First-principles data

PBEsol on r2SCAN geometries gives Cr on Mo's site in Mo3Al (Pm-3n) a local magnetic moment on Cr of 0 Bohr magnetons.